Computed values

Crystal & System & Functional & Remark & Vanadium Bader net charge at a total defect charge of 0 [e] \\
\hline
cuprite (cuprous oxide) & Cu-site vanadium & DFT-r2SCAN & this charge state isn't settled & 1.06 \\